DFT results

Q: What does HSE06 give for CsIS2O in Cm?
A: The energy of mixing from CsIO3 and CsIS3 in the R3m structure is 53.16 meV/atom.